Computed values

crystal & case & theory & remark & shortest Mg-Mg distance within the cluster [Å] & shortest distance to a surface N atom [Å] & net Bader charge on the cluster [e] & net Hirshfeld spin moment on the cluster [μB] & adhesion energy against the free cluster frozen in this shape (positive if bound) [eV] \\
\hline
a 2-atom Mg cluster on bare β-Si3N4(0001) & lowest heaped or upright form & r2SCAN+rVV10 & the surface is metastable, as it has a lower form & 2.96 & 2.17 & 1.70 & 0.0 & 3.55 \\